Simulation summary

Co2Cu in P-3m1, trigonal by MEAM (force field) -> elastic constant C44 58.87 GPa, Poisson's ratio (Hill average) 0.338, longitudinal speed of sound in a polycrystal 5.705 km/s, transverse speed of sound in a polycrystal 2.823 km/s, elastic Debye temperature 419.3 K
(11-20)-oriented ordered Ge0.75Sn0.25 surface in P3m1, trigonal, 4.2 Å layer with hydrogen surface passivation by DFT (r2SCAN) -> theoretical smallest direct gap 3.151 eV
Ta6SnPb in Pm-3, cubic by PET-OMat-S (machine-learned potential) -> volume 19 Å³ per atom
(100)-oriented ordered Ga0.2Al0.8P surface in I-4, tetragonal, 4.4 Å thick by PBEsol+D3(BJ) -> ionization potential 5.8 eV
(001)-oriented TaNb2CN2 surface in Immm, orthorhombic, 9.4 Å thick by DFT (PBEsol) -> mean distance to the nearest neighbour 2.122 Å, distance between the film's outermost nuclei 7.702 Å, shortest distance between two atoms 2.064 Å
MoSSe in P-6m2, hexagonal, neutral S-site vacancy, pure-element reservoirs, 24-atom supercell by PET-OMat-S (machine-learned potential) (remark: doubtful: it includes the strain energy of another functional's geometry) -> defect formation energy 3.0 eV
MgZn3S3Se in R3m, rhombohedral by DFT (PBEsol) -> lattice constant a 3.888 Å, lattice constant c 38.19 Å
Cd3Hg5Zn2Te10 in P1, triclinic by optB88-vdW (remark: doubtful: it includes the strain energy of another functional's geometry) -> energy of mixing from Cd4ZnTe5 and Hg4ZnTe5 in the Cm structure 2.777 meV/atom
Mg2SSe in P3m1, (11-20) surface, 10.3 Å film by hybrid DFT (HSE06) -> ionization potential 6.9 eV
Ge2N2O in Cm, F substituting for O, 1 in 6 by DFT (PBEsol) -> theoretical widest gap near the Fermi level 2.266 eV, theoretical gap between filled and empty levels 0.000 eV
LaYNb2O8 in C2, monoclinic by DFT (PBEsol) -> mean distance from Nb to its 4 nearest neighbours 1.892 Å
In2BP2As in I-4m2, neutral As-on-B antisite, 30-atom cell, from the pure elements by DFT (PBE) (remark: doubtful: it includes the strain energy of another functional's geometry) -> defect formation energy -0.7 eV
AuAg3Cu8Sn4 in Cm by DFT (r2SCAN) -> lattice constant a 11.36 Å, lattice constant b 8.874 Å, lattice constant c 5.681 Å
W2MoReSe4S4, sheet by DFT (PBEsol) (remark: doubtful: the cells may be in different spin or electronic states, so their differences needn't come from the stated change) -> energy of mixing from W2MoReS8 and W2MoReSe8 as such sheets -4.445 meV/atom
trigonal Te, substitutional I impurity, +1.2% (0001) epitaxial strain, dopant fraction 1/27 by PBEsol+D3(BJ) -> theoretical gap between filled and empty levels 0.000 eV
(110)-oriented B2 PdAl surface, 8.6 Å thick by optB88-vdW -> density of states within about 0.2 eV of the Fermi level 0.387 states/eV per atom